Simulation summary

When VCr3MgSe8 (No. 160) is calculated with GGA-PBEsol, the CBM effective mass is 1.31 m0.
When Sn2ZnMgP4O16 (No. 12) (ε_biax = +1.5% in the (001) plane) is calculated with r²SCAN, the CBM effective mass is 0.49 m0.
We ran r²SCAN on Ba2Mg2PBiO (No. 8) and found that its CBM effective mass is 0.34 m0.
When HgPbBaO2Cl2 (No. 8) (lattice fixed to that of BaPbHgO2Br2) is calculated with HSE, the CBM effective mass is 0.80 m0.
When CaMg5As4 (P-3m1) (-1% biaxial strain in the (0001) plane) is calculated with mBJ, the CBM effective mass is 0.44 m0.
When MoK2OCl5 (No. 107) ([100] axis strained by -3%, remaining dimensions unchanged) is calculated with r²SCAN (remark: doubtful), the CBM effective mass is 1.80 m0.
We ran r2SCAN+rVV10+SOC on PbH3F2NOS (No. 2) (pressure: 0.5 GPa) and found that its CBM effective mass is 0.75 m0.
We ran r2SCAN+D3(BJ) on C8H6Se2 (P21/c) (remark: doubtful) and found that its CBM effective mass is 2.42 m0.
We ran r2SCAN+D3(BJ) on MgSiO3 (No. 14) (ε_biax = +1% in the (100) plane) and found that its CBM effective mass is 0.44 m0.
When Ga3AlO6 (No. 146) (ε_biax = +3% in the (0001) plane) is calculated with GLLB-SC, the CBM effective mass is 0.30 m0.
When AlScYLaO6 (No. 146) ([11-20] axis strained by -1.5%, remaining dimensions unchanged) is calculated with r²SCAN (remark: doubtful), the CBM effective mass is 3.33 m0.
When C6Cl2N4S2 (No. 14) (pressure: 6 GPa) is calculated with rVV10, the CBM effective mass is 1.21 m0.